thermal ALD of NiSi on Ni/Si-terminated NiSi(010) (axes b < a < c) from Ni(CO)4, then SiCl4, then H2, doses: 10 Pa for 2 s then 100 Pa for 10 s then 100 Pa for 10 s, with 5 s purges; a mean-field microkinetic model on r²SCAN+rVV10//rev-vdW-DF2 (worse than guessing on published processes) (remark: this model missed its lab check; growth from the precursor alone may be false; the model has no sink for the precursor's carbon, so any that stays limits growth; saturation is unsure, as dense layers rebuild the surface; unlimited, CVD-like growth from an endless supply of gas, off the film's composition, with solid C favoured); net Ni growth per cycle (200 °C): 300 atoms/nm²; net Si growth per cycle (200 °C): 0.00 atoms/nm²; net Ni growth per cycle (400 °C): 14000 atoms/nm²; net Si growth per cycle (400 °C): 0.091 atoms/nm²